DFT results

Sn3P4 (space group P-43m, cubic) | revTPSS | conduction-band effective mass: 0.30 m₀
BaAg2SiO3Se (space group Cmm2, orthorhombic) | mBJ | conduction-band effective mass: 0.46 m₀